Simulation summary

When a single Ir adatom on clean InP(110) is calculated with r²SCAN+rVV10 (remark: the adatom is metastable, as it's lower once it enters or rearranges the surface; it lies within the top layers, so is no ordinary adatom), the nearest-neighbour distance to P at the preferred adsorption site is 2.38 Å, the adatom height at the lowest-energy site, relative to the outermost atom of the clean surface is -0.52 Å, the Bader charge at the preferred adsorption site is -0.44 e and the magnitude of the adatom's Hirshfeld magnetic moment (spin only) at the lowest-energy site is 0.36 Bohr magnetons.